Calculated properties

## rhombohedral YNi₂CuGa₄ intermetallic (R3̄m), (101̄0) surface, d_slab = 3.5 Å
DFT-r2SCAN results
remark: doubtful: the cells may differ in a second way, such as a distortion that only some of them made, so their differences needn't come from the stated change
workfunction: 4.28 eV

## rhombohedral Ge₉C (R3m)
DFT-HSE06 results
average DOS within approximately ±0.2 eV of the Fermi level: 0.053 states/eV per atom

## tetragonal CoPd₄Al₅ intermetallic (P4/mmm), (110) surface, d_slab = 4.2 Å
HISS results
remark: doubtful
workfunction: 4.81 eV

## tetragonal strontium gold zinc silicide SrAuZnSi₂ (I4̄m2), neutral vacant Sr site, 25-atom supercell, referenced to the pure elements
DFT-HSE06 results
remark: doubtful: it includes the strain energy of another functional's geometry
formation energy: 3.54 eV

## triclinic CoAu₂Sn₄ intermetallic (P1̄)
DFT-PBEsol results
average DOS within approximately ±0.4 eV of the Fermi level: 0.500 states/eV per atom

## orthorhombic magnesium orthovanadate (Mg₃V₂O₈) (Cmce)
evGW0@r2SCAN results
computed widest gap in the density of states around EF: 6.601 eV
computed HOMO-LUMO gap: 6.601 eV
experimental value: optical gap = 3.85 eV (fundamental absorption boundary, optical absorption)

## eta-Ti₃Cu₃O, Se substituting for O, on 1 of 4 sublattice sites
vdW-DF-cx results
remark: doubtful: it includes the strain energy of another functional's geometry
substitution energy: 5.77 eV

## UOs2 (P63/mmc), (10-10) surface, 14.0 Å film
BEEF-vdW results
workfunction: 4.10 eV

## monoclinic Cu₂ZrSTe₂ (C2/m)
MACE-MPA-0 (machine-learned potential) results
bulk modulus K: 37 GPa

## tetragonal HfCoAl₅ intermetallic (P4/mmm), neutral vacant Al site (11-fold site), 28-atom host supercell
DFT-HSE06 results
average DOS within approximately ±0.4 eV of the Fermi level: 0.264 states/eV per atom

## hexagonal calcium platinum boride CaPt₆B₂ (P6/mmm)
DFT-r2SCAN results
computed bandgap energy: 0.00 eV

## Rb2KAt3 (P-3m1)
DFT-r2SCAN results
lattice parameter along the a axis: 5.284 Å
unit cell dimension c: 12.97 Å

## tetragonal Cs₂Rb₂OAt₂ (I4/mmm), (100) surface, d_slab = 14.2 Å
optB86b-vdW results
electron affinity (EA): 2.35 eV

## hexagonal WCo intermetallic (P6₃/mmc), Al substituting for Co, on 1 of 18 sublattice sites
rev-vdW-DF2 results
remark: doubtful: it includes the strain energy of another functional's geometry
substitution energy: -0.10 eV

## V2NiCu (P4/mmm), (110) surface, 7.0 Å film
DFT (LDA) results
remark: doubtful: it includes the strain energy of another functional's geometry
surface energy σ: 2.84 J m-2

## LiCl (P42/mnm), (100) surface, 13.1 Å film
DFT-PBEsol results
ionization potential (IP): 7.58 eV